First-principles data

FeV2O4 (Fd-3m), Al substituting for Fe, 1 in 4
functional: HSE06
cell spin magnetic moment: 5 μB
largest single-site spin moment (m_max): 3.566 μB

LiSc2NbO6 (R3), Mo substituting for Nb, 1 in 4
functional: PBEsol+U
cell spin magnetic moment: 1 μB

thortveitite-type indium germanate, iron replacing indium (FeIn), 1 in every 8 substituted
functional: BLYP
cell spin magnetic moment: 5 μB
largest single-site spin moment (m_max): 3.975 μB

S4SnTi (P3m1, no. 156), neutral vacant tin site (VSn) (site 2 of 2), 36-site supercell
functional: vdW-DF-cx
remark: doubtful: the moment doesn't fit the electron count, so bands are partly filled on this k-mesh
cell spin magnetic moment: 0.732 μB
largest single-site spin moment (m_max): 0.098 μB

CuH4O4P2 (P21/c, no. 14), silicon replacing phosphorus (SiP), dopant: Si, 25%
functional: AK13
cell spin magnetic moment: 1 μB
largest single-site spin moment (m_max): 0.714 μB

magnesium orthosilicate (Mg2SiO4) (Cmc21, no. 36), zirconium replacing magnesium (ZrMg) (4-fold site), 1 in every 12 substituted
functional: r2SCAN+rVV10
cell spin magnetic moment: 2 μB
largest single-site spin moment (m_max): 0.918 μB

YSc2AlO6 (R3), neutral Sc vacancy (site 2 of 2), 40-atom cell
functional: r2SCAN+D3(BJ)-ATM
cell spin magnetic moment: 3 μB
largest single-site spin moment (m_max): 0.450 μB

Br3Cl3V2 (P-62m, no. 189), cadmium replacing vanadium (Cd(V)), 1 in every 6 substituted
functional: HSE06+D3(BJ)
cell spin magnetic moment: 9 μB
largest single-site spin moment (m_max): 1.919 μB